First-principles data

With r2SCAN, we obtain for ScPt5Zn4 (P4/mmm, no. 123) a calculated band gap with spin-orbit coupling of 0.00 eV.